At the r2SCAN+rVV10 level, Co2 adsorbed on CH3-terminated α-cristobalite SiO2(101) (4.9 Si-CH3/nm²) (unreacted with the surface) (remark: this method missed its lab check; rests on an intact structure that is metastable against reacting with the surface) shows an energy of the heaped or upright form less the flat-lying form of -0.12 eV. At the hybrid DFT (HSE06) level, oxygen-site sulfur in ZnInGaO4 (No. 160) (on the 3a site with 1 Ga + 3 Zn neighbours at a mean 1.98 Å) shows a d_min(S–O), q = +6 of 1.53 angstrom, an off-center distance of the S dopant, charge state +6 of 1.88 angstrom, a d_min(S–Zn), q = 0 of 2.23 angstrom and an off-center distance of the S dopant, charge state 0 of 0.20 angstrom. At the ωB97M-V//PBE0-D3(BJ) level, the gas-phase reaction SiH3(NHiPr) → SiH2 + iPrNH2 (remark: not checked against measurements) shows an enthalpy change of the reaction at 298 K of 268.7 kJ mol⁻¹, a reaction free energy at 298 K and 1 bar of 225 kJ mol⁻¹, a reaction free energy at 500 K and 1 bar of 194 kJ mol⁻¹ and a reaction free energy at 700 K and 1 bar of 164 kJ mol⁻¹. At the r2SCAN+rVV10 level, Sn(NMe2)4 adsorbed on hydroxylated monoclinic HfO2(-111), with 2.3 terminal OH and 2.3 bridging OH per nm² (coverage 0.76 per nm², intact) (remark: at best metastable, as a reacted form is lower in r2SCAN+rVV10) shows a net Bader charge of the adsorbate of 0.07 e and an adsorption-induced vacuum level shift of -0.36 eV. According to PBEsol ΔSCF on r2SCAN+rVV10 geometries, an O atom (bonded to S, and to Ru of the surface; one of 2 alike) of intact adsorbed MeSO3H on bare Ru(0001) (coverage 0.99 per nm²) (remark: not checked against measurements; at best metastable, as a reacted form is lower) has a core-level O 1s binding-energy shift (relative to O bonded to S in gaseous MeSO3H, after adding the adsorbate-free surface's work function) of -0.65 eV. At the transition-state theory on optB88-vdW//r2SCAN+rVV10 level, MoOCl4 adsorbed on a full inhibitor layer of (dimethylamino)trimethylsilane (bound by SiMe3(NMe2) + H* → SiC3H9* + C2H7N; 2.7 per nm²), less one molecule per cell, on amorphous Al2O3 film surface with an areal OH density of 7.2/nm² (1.11 nm² cell) (remark: not checked against measurements; one patch of a glass that a learned potential made; the slab has a lower form; with estimated vibrations) shows an Arrhenius activation energy E_a,des for desorption of the intact molecule, T = 400 °C of 0.87 eV, a base-10 logarithm of the rate constant for desorption of the intact molecule in s⁻¹ at 250 °C of 8.1, a base-10 logarithm of the rate constant for desorption of the intact molecule in s⁻¹ at 400 °C of 10.0 and a base-10 logarithm of the rate constant for desorption of the intact molecule in s⁻¹ at 550 °C of 11.2. According to r2SCAN+rVV10, the reaction SiH2* → Si* + H2(g) (elimination from an adsorbed fragment; the group's H leaves with one of its own H atoms) bridging the two atoms of one dimer (Si and Si) on Si(001) 2×1 surface without co-adsorbates (2.36 nm² cell) (remark: not checked against measurements; a higher saddle may lie on the way) has an activation energy of 1.78 eV, an E_b,rev referenced to the adsorbed products of 0.09 eV and an overall reaction barrier, maximum energy rise from any state to a subsequent state, including product desorption of 1.78 eV. According to DFT (PBEsol), the ledge along [1-10] on the (110)-oriented surface of RuAl (No. 221) (unreconstructed, one layer high, from the vicinal (4 4 -1) surface with terraces 11.9 Å wide, second lowest-energy edge termination in PBEsol at midway chemical potentials, whose least coordinated atom is Ru with 7 neighbours, with 0.5 fewer Al atoms per period than the crystal and its terraces would have) has a step relaxation energy per period (unrelaxed minus relaxed) of 305 meV, a broken-bond count per step-edge repeat length (terrace contribution subtracted, neighbour cut-off 3.09 Å) of 4, a repeat distance along the step of 4.21 angstrom and a step height of 2.11 angstrom.